monoclinic SrFe₂(SeO₃)₄ in P2/m | r2SCAN+U shifted to the HSE06 gap | E_onset (direct absorption, α = 1/μm) 3.56 eV | calculated onset–gap separation (E_onset − E_gap) 0.09 eV | E_onset (direct absorption, α = 10/μm) 4.17 eV | direct-transition absorption coefficient α(589 nm) 0.00 per μm | limiting efficiency of a 0.5-micrometre-thick solar cell based on the direct absorption spectrum 0.9 %
monoclinic C₂H₈N₂O₇V₂Zn₂ in P2₁ | r2SCAN+U+rVV10 shifted to the HSE06 gap | E_onset (direct absorption, α = 1/μm) 4.72 eV | calculated onset–gap separation (E_onset − E_gap) 0.04 eV | E_onset (direct absorption, α = 10/μm) 4.81 eV | direct-transition absorption coefficient α(589 nm) 0.00 per μm | limiting efficiency of a 0.5-micrometre-thick solar cell based on the direct absorption spectrum 0.0 %
trigonal AgBiMnCl₆ in P3̄1c | r2SCAN+U+rVV10 shifted to the HSE06 gap | E_onset (direct absorption, α = 1/μm) 4.20 eV | calculated onset–gap separation (E_onset − E_gap) 0.18 eV | E_onset (direct absorption, α = 10/μm) 4.56 eV | direct-transition absorption coefficient α(589 nm) 0.00 per μm | limiting efficiency of a 0.5-micrometre-thick solar cell based on the direct absorption spectrum 0.0 %
Ag2PbMgCl6 in R3 | r2SCAN+rVV10 shifted to the HSE06 gap | E_onset (direct absorption, α = 1/μm) 4.62 eV | calculated onset–gap separation (E_onset − E_gap) 0.21 eV | E_onset (direct absorption, α = 10/μm) 5.10 eV | direct-transition absorption coefficient α(589 nm) 0.00 per μm | limiting efficiency of a 0.5-micrometre-thick solar cell based on the direct absorption spectrum 0.0 %
monoclinic C₈H₁₂N₂O₂ in P2₁/c | r2SCAN+rVV10 shifted to the HSE06 gap | E_onset (direct absorption, α = 1/μm) 3.50 eV | calculated onset–gap separation (E_onset − E_gap) 0.10 eV | E_onset (direct absorption, α = 10/μm) 3.50 eV | direct-transition absorption coefficient α(589 nm) 0.00 per μm | limiting efficiency of a 0.5-micrometre-thick solar cell based on the direct absorption spectrum 1.2 %
hexagonal Sr₇H₁₂Cl₂ in P6̄ | r2SCAN shifted to the HSE06 gap | E_onset (direct absorption, α = 1/μm) 5.02 eV | calculated onset–gap separation (E_onset − E_gap) 0.06 eV | E_onset (direct absorption, α = 10/μm) 5.25 eV | direct-transition absorption coefficient α(589 nm) 0.00 per μm | limiting efficiency of a 0.5-micrometre-thick solar cell based on the direct absorption spectrum 0.0 %
rhombohedral SrHf(BO₃)₂ in R3̄ | r2SCAN shifted to the HSE06 gap | E_onset (direct absorption, α = 1/μm) 7.20 eV | calculated onset–gap separation (E_onset − E_gap) 0.11 eV | E_onset (direct absorption, α = 10/μm) 7.58 eV | direct-transition absorption coefficient α(589 nm) 0.00 per μm | limiting efficiency of a 0.5-micrometre-thick solar cell based on the direct absorption spectrum 0.0 %
monoclinic C₇H₆FNO in P2₁/c | r2SCAN+rVV10 shifted to the HSE06 gap | E_onset (direct absorption, α = 1/μm) 4.78 eV | calculated onset–gap separation (E_onset − E_gap) 0.07 eV | E_onset (direct absorption, α = 10/μm) 4.90 eV | direct-transition absorption coefficient α(589 nm) 0.00 per μm | limiting efficiency of a 0.5-micrometre-thick solar cell based on the direct absorption spectrum 0.0 %
CdNpVO6 in C2/c | r2SCAN shifted to the HSE06 gap | E_onset (direct absorption, α = 1/μm) 3.02 eV | calculated onset–gap separation (E_onset − E_gap) 0.13 eV | E_onset (direct absorption, α = 10/μm) 3.60 eV | direct-transition absorption coefficient α(589 nm) 0.00 per μm | limiting efficiency of a 0.5-micrometre-thick solar cell based on the direct absorption spectrum 4.1 %
rhombohedral Ga₃Cm(BO₃)₄ in R32 | r2SCAN shifted to the HSE06 gap | E_onset (direct absorption, α = 1/μm) 6.86 eV | calculated onset–gap separation (E_onset − E_gap) 0.47 eV | E_onset (direct absorption, α = 10/μm) 7.72 eV | direct-transition absorption coefficient α(589 nm) 0.00 per μm | limiting efficiency of a 0.5-micrometre-thick solar cell based on the direct absorption spectrum 0.0 %
rhombohedral Ba₉As₄S₁₅ in R3m | r2SCAN+rVV10 shifted to the HSE06 gap | E_onset (direct absorption, α = 1/μm) 2.93 eV | calculated onset–gap separation (E_onset − E_gap) 0.18 eV | E_onset (direct absorption, α = 10/μm) 3.44 eV | direct-transition absorption coefficient α(589 nm) 0.00 per μm | limiting efficiency of a 0.5-micrometre-thick solar cell based on the direct absorption spectrum 5.0 %
orthorhombic Hg₃Nb₂(SO₄)F₁₀ in Fdd2 | r2SCAN+rVV10 shifted to the HSE06 gap | E_onset (direct absorption, α = 1/μm) 3.29 eV | calculated onset–gap separation (E_onset − E_gap) 0.02 eV | E_onset (direct absorption, α = 10/μm) 3.34 eV | direct-transition absorption coefficient α(589 nm) 0.00 per μm | limiting efficiency of a 0.5-micrometre-thick solar cell based on the direct absorption spectrum 2.3 %